Computed values

## 4H-carborundum, O-O pair (O_C–O_i), most favourable atomic arrangement for each defect charge
HSE results
remark: not checked against measurements
relaxation volume (charge +2, Fermi level at the valence band top): 8.6 Å³
relaxation volume (charge +2, Fermi level at the conduction band bottom): 9.3 Å³
slope of the formation energy with tensile biaxial strain in the (001) plane (charge +2, Fermi level at the valence band top): -492 meV/%
slope of the formation energy with tensile strain under uniaxial stress along [100] (charge +2, Fermi level at the valence band top, minimum over orientations): -292 meV/%
slope of the formation energy with tensile strain under uniaxial stress along [100] (charge +2, Fermi level at the valence band top, maximum over orientations): 1 meV/%

## alpha-Ti in P63/mmc, Ga on Ti's site next to a vacancy of Ti, in the lowest form on its migration path
GGA-PBEsol results
remark: a rival form or path lies close; this method missed its lab check
relaxation volume: -10.0 Å³

## elemental silicon, As-F pair (As_Si–F_i), most favourable atomic arrangement for each defect charge
DD-r2SCAN results
remark: the pair may not be bound
relaxation volume (charge +2, Fermi level at the valence band top): 15.6 Å³
relaxation volume (charge +2, Fermi level at the conduction band bottom): 10.2 Å³
slope of the formation energy with tensile biaxial strain in the (001) plane (charge +2, Fermi level at the valence band top, minimum over orientations): -123 meV/%
slope of the formation energy with tensile biaxial strain in the (001) plane (charge +2, Fermi level at the valence band top, maximum over orientations): -121 meV/%
slope of the formation energy with tensile strain under uniaxial stress along [110] (charge +2, Fermi level at the valence band top, minimum over orientations): -101 meV/%
slope of the formation energy with tensile strain under uniaxial stress along [110] (charge +2, Fermi level at the valence band top, maximum over orientations): -13 meV/%

## zinc-blende AlAs in F-43m, interstitial H, in its lowest form at each charge
r²SCAN results
remark: not checked against measurements
relaxation volume (charge +1, Fermi level at the valence band top): 10.6 Å³
relaxation volume (charge +1, Fermi level at the conduction band bottom): 7.5 Å³
slope of the formation energy with tensile biaxial strain in the (001) plane (charge +1, Fermi level at the valence band top): -53 meV/%
slope of the formation energy with tensile strain under uniaxial stress along [110] (charge +1, Fermi level at the valence band top, minimum over orientations): -37 meV/%
slope of the formation energy with tensile strain under uniaxial stress along [110] (charge +1, Fermi level at the valence band top, maximum over orientations): -15 meV/%

## beta-Si3N4 in P63/m, Cd on Si's site, in its lowest form at each charge
DD-r2SCAN results
remark: not checked against measurements
relaxation volume (charge -2, Fermi level at the valence band top): 15.9 Å³
relaxation volume (charge -2, Fermi level at the conduction band bottom): 11.4 Å³
slope of the formation energy with tensile biaxial strain in the (001) plane (charge -2, Fermi level at the valence band top): -376 meV/%
slope of the formation energy with tensile strain under uniaxial stress along [100] (charge -2, Fermi level at the valence band top, minimum over orientations): -158 meV/%
slope of the formation energy with tensile strain under uniaxial stress along [100] (charge -2, Fermi level at the valence band top, maximum over orientations): -45 meV/%

## c-diindium trioxide, Br at the O position, most favourable atomic arrangement for each defect charge
DD-r2SCAN results
remark: not checked against measurements
relaxation volume (charge +2, Fermi level at the valence band top): 17.4 Å³
relaxation volume (charge +2, Fermi level at the conduction band bottom): 28.8 Å³

## alpha-quartz silicon(IV) oxide, Tc at the Si position, most favourable atomic arrangement for each defect charge
HSE results
remark: the spin is unsure; not checked against measurements
relaxation volume (charge 0): 12.6 Å³

## ruthenium monosilicide in Pm-3m, no. 221, Ge at the Si position
r²SCAN results
relaxation volume (216-site supercell): 2.7 Å³
distance from the defect atom to the nearest Ru atom: 2.55 Å
Bader charge of the Ge defect atom: 0.43 e

## alpha-aluminum(III) oxide, F-H pair (F_O–H_i), most favourable atomic arrangement for each defect charge
HSE results
remark: the pair may not be bound; not checked against measurements
relaxation volume (charge +2, Fermi level at the valence band top): 7.0 Å³
relaxation volume (charge +2, Fermi level at the conduction band bottom): 23.5 Å³
slope of the formation energy with tensile biaxial strain in the (001) plane (charge +2, Fermi level at the valence band top): 63 meV/%
slope of the formation energy with tensile strain under uniaxial stress along [100] (charge +2, Fermi level at the valence band top, minimum over orientations): 11 meV/%
slope of the formation energy with tensile strain under uniaxial stress along [100] (charge +2, Fermi level at the valence band top, maximum over orientations): 29 meV/%

## bcc Fe in Im-3m, Ru on Fe's site
RPBE results
remark: this method missed its lab check
relaxation volume: 5.1 Å³
slope of the formation energy with tensile biaxial strain in the (110) plane: -63 meV/%
slope of the formation energy with tensile strain under uniaxial stress along [100]: -17 meV/%

## gold in Fm-3m, no. 225, substitutional Cu dopant
r²SCAN results
relaxation volume (216-site supercell): -5.4 Å³
distance from the defect atom to the nearest Au atom: 2.86 Å
Bader charge of the Cu defect atom: 0.44 e

## CuAu-I ordered In0.5Ga0.5As in P-4m2, no. 115, Co at the Ga position, ordered alloy, ground-state structure in each charge state
HSE results
remark: not checked against measurements
relaxation volume (charge -1, Fermi level at the valence band top): -2.6 Å³
relaxation volume (charge -1, Fermi level at the conduction band bottom): -19.2 Å³
slope of the formation energy with tensile biaxial strain in the (001) plane (charge -1, Fermi level at the valence band top): 34 meV/%
slope of the formation energy with tensile strain under uniaxial stress along [100] of the tetragonal cell (charge -1, Fermi level at the valence band top): 17 meV/%

## m-hafnium(IV) oxide, W-vacancy pair (W_Hf–v_O), most favourable atomic arrangement for each defect charge
r²SCAN results
remark: not checked against measurements
relaxation volume (charge 0): -3.8 Å³

## hexagonal lanthanum sesquioxide in P-3m1, no. 164, Al at the La position, most favourable atomic arrangement for each defect charge
DD-r2SCAN results
remark: not checked against measurements
relaxation volume (charge +1, Fermi level at the valence band top): -3.9 Å³
relaxation volume (charge +1, Fermi level at the conduction band bottom): -3.4 Å³

## metallic silver, substitutional Ti dopant
r²SCAN results
remark: the same calculation in PBEsol missed its lab check
relaxation volume: 0.4 Å³
slope of the formation energy with tensile biaxial strain in the (111) plane: -3 meV/%
slope of the formation energy with tensile strain under uniaxial stress along [100]: 0 meV/%

## gallium mononitride, interstitial Au atom, most favourable atomic arrangement for each defect charge
r²SCAN results
remark: not checked against measurements
relaxation volume (charge +1, Fermi level at the valence band top): 23.7 Å³
relaxation volume (charge +1, Fermi level at the conduction band bottom): 29.4 Å³
slope of the formation energy with tensile biaxial strain in the (001) plane (charge +1, Fermi level at the valence band top): -415 meV/%
slope of the formation energy with tensile strain under uniaxial stress along [100] (charge +1, Fermi level at the valence band top, minimum over orientations): -170 meV/%
slope of the formation energy with tensile strain under uniaxial stress along [100] (charge +1, Fermi level at the valence band top, maximum over orientations): -81 meV/%

## B20 CoSi in P213, Pt on Co's site
RPBE results
remark: a doubtful electronic state; not checked against measurements
relaxation volume: 7.3 Å³
slope of the formation energy with tensile biaxial strain in the (001) plane: -114 meV/%
slope of the formation energy with tensile strain under uniaxial stress along [100]: -41 meV/%

## NiSi2 in Fm-3m, P on Si's site next to a vacancy of Si, in the lowest form on its migration path
r²SCAN results
remark: not checked against measurements
relaxation volume: -9.2 Å³

## hafnium metal in P6_3/mmc, no. 194, vacant hafnium site at a basal (0001) fault of type I2
r²SCAN results
relaxation volume (far from the fault): -8.2 Å³

## aluminium nitride, Ge-N pair (Ge_Al–N_i), most favourable atomic arrangement for each defect charge
HSE results
remark: not checked against measurements
relaxation volume (charge +1, Fermi level at the valence band top): 11.8 Å³
relaxation volume (charge +1, Fermi level at the conduction band bottom): 18.8 Å³
slope of the formation energy with tensile biaxial strain in the (001) plane (charge +1, Fermi level at the valence band top): -217 meV/%
slope of the formation energy with tensile strain under uniaxial stress along [100] (charge +1, Fermi level at the valence band top, minimum over orientations): -109 meV/%
slope of the formation energy with tensile strain under uniaxial stress along [100] (charge +1, Fermi level at the valence band top, maximum over orientations): -12 meV/%

## HfZrO4 in Pc, interstitial Li, an ordered alloy, in the lowest form on its migration path
HSE results
remark: a rival form or path lies close; not checked against measurements
relaxation volume (charge +1, Fermi level at the valence band top): 5.1 Å³
relaxation volume (charge +1, Fermi level at the conduction band bottom): 6.8 Å³

## baddeleyite (zirconium(IV) oxide), Cl-vacancy pair (Cl_O–v_O), most stable configuration on the diffusion path
GGA-PBEsol results
remark: a rival form or path lies close; not checked against measurements
relaxation volume (charge +3, Fermi level at the valence band top): 7.1 Å³
relaxation volume (charge +3, Fermi level at the conduction band bottom): 10.0 Å³

## carbon in Fd-3m, no. 227, Si substituting for C at an intrinsic stacking fault (ISF) on (111), charge state 0
r2SCAN (VASP) results
relaxation volume (far from the fault): 9.0 Å³

## rhodium aluminide in Pm-3m, no. 221, Mg at the Rh position
r²SCAN results
relaxation volume (216-site supercell): 5.9 Å³
distance from the defect atom to the nearest Al atom: 2.66 Å
Bader charge of the Mg defect atom: 1.59 e

## tantalum(IV) carbide in Fm-3m, no. 225, O bound to the C vacancy, O coordinated by 6 Ta
r²SCAN results
remark: rough, from a coarse k-mesh
relaxation volume: 1.1 Å³

## germanium, As-P pair (As_Ge–P_Ge), most favourable atomic arrangement for each defect charge
r²SCAN results
remark: the pair may not be bound
relaxation volume (charge +1, Fermi level at the valence band top): 2.7 Å³
relaxation volume (charge +1, Fermi level at the conduction band bottom): 10.2 Å³
slope of the formation energy with tensile biaxial strain in the (001) plane (charge +1, Fermi level at the valence band top): -16 meV/%
slope of the formation energy with tensile strain under uniaxial stress along [110] (charge +1, Fermi level at the valence band top, minimum over orientations): -39 meV/%
slope of the formation energy with tensile strain under uniaxial stress along [110] (charge +1, Fermi level at the valence band top, maximum over orientations): 24 meV/%

## Si2N2O in Cmc21, O on N's site next to a vacancy of Si, in its lowest form at each charge
r²SCAN results
remark: not checked against measurements
relaxation volume (charge -1, Fermi level at the valence band top): -8.7 Å³
relaxation volume (charge -1, Fermi level at the conduction band bottom): -19.4 Å³
slope of the formation energy with tensile biaxial strain in the (001) plane (charge -1, Fermi level at the valence band top): -4 meV/%
slope of the formation energy with tensile strain under uniaxial stress along [100] (charge -1, Fermi level at the valence band top): -39 meV/%

## magnesium monoxide, F at the O position, most favourable atomic arrangement for each defect charge
DD-r2SCAN results
remark: not checked against measurements
relaxation volume (charge +1, Fermi level at the valence band top): 1.7 Å³
relaxation volume (charge +1, Fermi level at the conduction band bottom): 12.1 Å³
slope of the formation energy with tensile biaxial strain in the (001) plane (charge +1, Fermi level at the valence band top): -27 meV/%
slope of the formation energy with tensile strain under uniaxial stress along [110] (charge +1, Fermi level at the valence band top): -13 meV/%

## Al3Ni2 in P-3m1, no. 164, interstitial C atom
r²SCAN results
relaxation volume (180-site supercell): 8.1 Å³
distance from the defect atom to the nearest Ni atom: 1.83 Å
Bader charge of the C defect atom: -2.46 e

## indium gallium zinc oxide in P2/m, no. 10, Sn at the Ga position, cations ordered, energetically most favourable configuration at each charge
HSE results
remark: not checked against measurements
relaxation volume (charge +1, Fermi level at the valence band top): 9.6 Å³
relaxation volume (charge +1, Fermi level at the conduction band bottom): 13.3 Å³
slope of the formation energy with tensile biaxial strain in the (001) plane (charge +1, Fermi level at the valence band top): 13 meV/%
slope of the formation energy with tensile strain under uniaxial stress along [100] (charge +1, Fermi level at the valence band top): -4 meV/%

## NiAl in Pm-3m, Pd on Ni's site
r²SCAN results
relaxation volume (216-site supercell): 5.6 Å³
distance from the defect atom to the nearest Al atom: 2.54 Å
Bader charge of the Pd defect atom: -2.33 e

## C54 TiSi2 in Fddd, Ge on Si's site next to a vacancy of Si, in the lowest form on its migration path
r²SCAN results
remark: a rival form or path lies close; not checked against measurements
relaxation volume: 2.1 Å³